Crystal & Space group & System & Functional & Remark & Harmonic mean of the directional hole effective masses [m_e] \\
\hline
Cd$_2$MgSSe$_2$ & I$\bar{4}$m2 & - & DFT-LDA & - & 0.271 \\
ordered Sn$_{0.5}$GeSi$_{1.5}$N$_4$ & Pm & at a pressure of 15 GPa & DFT-LDA & doubtful & 1.729 \\
V3GeTe5Se & Fmm2 & - & GGA-PBE & doubtful: the k-points may have missed a band edge, or a crossing of bands & 3.182 \\
GeSiO4 & I41md & on the lattice of SnSiO4 & optB88-vdW & - & 1.503 \\
GaAl$_2$P$_3$ & P3m1 & - & GGA-PBE & - & 0.281 \\
GeSb2Te4 & R3m & - & rev-vdW-DF2 & doubtful: the gap is so narrow that the bands may be inverted & 0.096 \\
Pb$_2$BiNbO$_6$ & Pmm2 & - & GGA-PBE & doubtful & 1.460 \\
ordered In$_{0.75}$Ga$_{0.25}$P & R3m & - & DFT-LDA & - & 0.134 \\